Computed values

DFT-r2SCAN predicts that Al2 C1 Fe1 Ta3 (Fd3̄m, cubic) has a d ln M/d ln V of 3.60 and an inverse volume compressibility of 208 GPa. DFT-r2SCAN gives Co1 Ni2 Pd1 Sc4 (R3̄m, rhombohedral) a d ln M/d ln V of 2.11 and an inverse volume compressibility of 110 GPa. DFT-r2SCAN gives NbFePd6 (P4/mmm) a d ln M/d ln V of 0.21 and an inverse volume compressibility of 196 GPa. DFT-r2SCAN predicts that Ag1 Cr2 S4 (C2/m, monoclinic) has a d ln M/d ln V of 0.39 and an inverse volume compressibility of 59.7 GPa. DFT-r2SCAN gives Fe2 Pt1 Rh1 (P4/mmm, tetragonal) a d ln M/d ln V of 0.47 and an inverse volume compressibility of 214 GPa. DFT-r2SCAN gives Co5 Fe1 Sc6 (Immm, orthorhombic) a d ln M/d ln V of 1.65 and an inverse volume compressibility of 97.4 GPa. DFT-r2SCAN gives B1 Fe2 Nb1 (Cmcm, orthorhombic) a d ln M/d ln V of 1.77 and an inverse volume compressibility of 212 GPa. DFT-r2SCAN predicts that Mg2CrRh9 (P4/mmm) has a d ln M/d ln V of 1.37 and an inverse volume compressibility of 208 GPa. DFT-r2SCAN predicts that B2 Co1 Fe1 Sc1 (I4̄m2, tetragonal) has a d ln M/d ln V of 1.07 and an inverse volume compressibility of 211 GPa. DFT-r2SCAN predicts that Ir1 Mn1 Rh1 V1 (Pmmm, orthorhombic) has a d ln M/d ln V of 1.65 and an inverse volume compressibility of 207 GPa. DFT-r2SCAN gives L21 Ru₂MnSb a d ln M/d ln V of 0.52 and an inverse volume compressibility of 211 GPa. DFT-r2SCAN gives PbRe2O6 (R-3m) a d ln M/d ln V of -1.61 and an inverse volume compressibility of 121 GPa. DFT-r2SCAN predicts that Ni4 Pd1 Ti1 (F4̄3m, cubic) has a d ln M/d ln V of 3.55 and an inverse volume compressibility of 206 GPa. DFT-r2SCAN gives Al5 Fe1 Ru6 (Immm, orthorhombic) a d ln M/d ln V of 1.02 and an inverse volume compressibility of 224 GPa. DFT-r2SCAN predicts that Al1 C2 Ga1 Mn4 (P6̄m2, hexagonal) has a d ln M/d ln V of 0.70 and an inverse volume compressibility of 165 GPa. DFT-r2SCAN predicts that Co5PtS8 (F-43m) has a d ln M/d ln V of 2.98 and an inverse volume compressibility of 121 GPa. DFT-r2SCAN predicts that B2 Fe5 Mn1 Ta2 (P4/mbm, tetragonal) has a d ln M/d ln V of 4.05 and an inverse volume compressibility of 199 GPa. DFT-r2SCAN gives Co4 Fe5 (I4/mmm, tetragonal) a d ln M/d ln V of 0.41 and an inverse volume compressibility of 199 GPa. DFT-r2SCAN gives Fe1 Ga1 Rh1 Zr1 (F4̄3m, cubic) a d ln M/d ln V of 1.71 and an inverse volume compressibility of 150 GPa. DFT-r2SCAN predicts that Bi1 Ti5 (Cmmm, orthorhombic) has a d ln M/d ln V of 2.55 and an inverse volume compressibility of 100 GPa. DFT-r2SCAN gives Ni12 W1 Zn3 (P4/mmm, tetragonal) a d ln M/d ln V of 0.97 and an inverse volume compressibility of 209 GPa. DFT-r2SCAN gives Co1 Sc1 Zn11 (C2/m, monoclinic) a d ln M/d ln V of 2.65 and an inverse volume compressibility of 100 GPa. DFT-r2SCAN gives Al1 Fe2 Mn1 (P4mm, tetragonal) a d ln M/d ln V of 0.78 and an inverse volume compressibility of 116 GPa. DFT-r2SCAN gives Gd1 Re4 Si2 (Pnnm, orthorhombic) a d ln M/d ln V of 0.03 and an inverse volume compressibility of 251 GPa.